Computed values

Crystal  Space group  System  measured  Theory  Remark  Computed energy band gap [eV]
tetragonal NiAu7  I4/mmm  -  -  HSE12s  -  0.00
monoclinic SnWS2Se2  C2/m  -  -  rVV10  -  0.00
Al5AsSb4  I-4  -  -  PBEsol  -  1.14
trigonal Ti3SeTe5  P3m1  +1.5% shear strain between [1-100] and [11-20]  -  HSE06+D3(BJ)  -  0.00
tetragonal H4Pb2CuO4I2  P4mm  -  -  evGW@r2SCAN  -  3.62
tetragonal Hf4Fe3Pt  P4/mmm  -  -  HSE12s  -  0.00
tetragonal LaMgBi2  I4/mmm  -  -  HSE06  -  0.00
orthorhombic Li3NbS2Se2  Cmm2  -1.6% biaxial strain in the (100) plane  -  r2SCANh  -  3.43
rhombohedral WMo2Ni  R-3m  -  -  HSEsol  -  0.00
NiAs-type magnesium telluride  P63/mmc  -  MgTe (zincblende, F-43m): band gap = 3.4 eV (direct, low temperature)  HSE06  -  1.46
KAu2AsO4  I222  -  -  LDA  -  0.20
MnSi2  Fm-3m  -  -  AM05+SOC  -  0.00
Al2NbVO8  Pmma  +1.2% biaxial strain in the (001) plane  -  HSE06  -  4.60
hexagonal Hf5Al  P-62m  -  -  LDA  -  0.00
tetragonal BaYFeNiO5  P4mm  -  -  N12-SX  doubtful  0.00
rhombohedral Pb3Ge3Si2  R3m  on the lattice of Sn3Ge3Si2  -  vdW-DF  -  0.00
rhombohedral Hf2PtSe6  R-3  -  -  TASK  -  1.26
CdSe  Fm-3m  +1.5% uniaxial strain along [001], other dimensions held  unstrained CdSe (wurtzite, P63mc): band gap = 1.75 eV (298 K)  r2SCAN  -  0.00
orthorhombic ordered InP0.2As0.8  Imm2  +1.5% biaxial strain in the (100) plane  -  PBEsol0  doubtful: the k-mesh, or the interpolation on it, may be too coarse  0.83
tetragonal KCaTi2O6  P4/mmm  -  -  PBEsol  -  0.00
tetragonal Zr2TiGe2  P4/mbm  on the lattice of Zr2TiSi2  -  OFR2  -  0.00
Ruddlesden-Popper barium orthostannate  -  +2% uniaxial strain along [110]  -  TASK  -  4.21
orthorhombic PdCo3B2  Fmm2  -  -  PBEsol+DMFT  -  0.00
tetragonal Hf2Ti2IrCu  P4/mmm  -  -  HSE06  -  0.00